Simulation summary

1. free-standing ZrO2 slab (parent phase: monoclinic P21/c, orientation: (111), cation layers: 5), 2 H2O adsorbed on each surface per 49 Å² cell: LDA on r²SCAN+rVV10 geometries (remark: the same calculation in r2SCAN+rVV10 missed its lab check) surface energy (mean of both faces, relative to the crystal and free H2O at 0 K) 0.24 J/m², energy change from the bare film (per H2O taken up, negative if favorable) -1.975 eV
2. free-standing Hf0.5Zr0.5O2 slab (parent phase: monoclinic P21/c, orientation: (111), cation layers: 2), alternating Hf and Zr planes, bare surfaces: LDA on r²SCAN+rVV10 geometries (remark: not checked against measurements) surface energy (mean of both faces) 1.55 J/m², energy relative to the bulk monoclinic (P21/c) phase 1186.7 meV per cation, magnitude of the difference between its faces' vacuum levels 0.02 eV
3. a free-standing (110) film of 12 cation layers cut from cubic (Fm-3m) HfO2, bare, held to its symmetry: PBEsol on r²SCAN+rVV10 geometries (remark: not checked against measurements; keeps its phase only while its symmetry is held) surface energy (mean of both faces) 1.52 J/m², energy relative to the bulk monoclinic (P21/c) phase 487.7 meV per cation, magnitude of the difference between its faces' vacuum levels 0.00 eV